Computed values

rev-vdW-DF2 gives SrPbAsBr (space group R3m, no. 160) a lowest zone-center optical phonon frequency (negative if imaginary) of 61.80 cm^-1, a strong-absorption edge at α = 10 × 10⁴ cm⁻¹ of 1.931 eV, a reflectivity at 589 nm of 32.94 %, an index of refraction at 589 nm of 3.583, an extinction coefficient k at 589 nm of 0.608 and an index of refraction at 193 nm of 1.056.
GAM predicts that Al2Ag2Y (space group I4/mmm, no. 139) (remark: doubtful: it relaxed to a cell whose proportions differ from the given one's by over 8%) has a lowest zone-center optical phonon frequency (negative if imaginary) of 91.08 cm^-1.
PET-OMat-S (machine-learned potential) predicts that ZrZnSnAl (space group Pmmm) has a lowest zone-center optical phonon frequency (negative if imaginary) of 89.99 cm^-1.
PET-OMat-S (machine-learned potential) gives PbMg4P2Sb2 (space group P4/mmm, no. 123) a lowest zone-center optical phonon frequency (negative if imaginary) of -41.82 cm^-1.
CHGNet 0.3.0 (machine-learned potential) gives Ni2Ba3O5 (space group Immm, no. 71) a lowest zone-center optical phonon frequency (negative if imaginary) of -150.5 cm^-1.
MACE-MPA-0 (machine-learned potential) gives Al5Co2Ti (space group P2/m, no. 10) a lowest zone-center optical phonon frequency (negative if imaginary) of -90.66 cm^-1.
PET-OMat-S (machine-learned potential) gives Co3MnSc2 (space group P-3m1, no. 164) a lowest zone-center optical phonon frequency (negative if imaginary) of 152.9 cm^-1.
PET-OMAD-S (machine-learned potential) gives Pd4TiHf2P4 (space group Pm, no. 6) a lowest zone-center optical phonon frequency (negative if imaginary) of 81.89 cm^-1.
DFT (PBEsol) predicts that AlGa3PSb3 (space group Pmm2, no. 25) has a lowest zone-center optical phonon frequency (negative if imaginary) of 47.45 cm^-1.
HSE06 hybrid DFT gives InGe2 (space group I4/mmm, no. 139) (remark: doubtful: it relaxed to a cell whose proportions differ from the given one's by over 8%) a lowest zone-center optical phonon frequency (negative if imaginary) of 48.16 cm^-1.
rVV10 predicts that C7H4F2Se (space group P21/m, no. 11) has a lowest zone-center optical phonon frequency (negative if imaginary) of 22.60 cm^-1.
EAM (force field) predicts that Mg4Co (space group Ibam) (remark: doubtful: it relaxed to a cell whose proportions differ from the given one's by over 8%) has a lowest zone-center optical phonon frequency (negative if imaginary) of 31.91 cm^-1.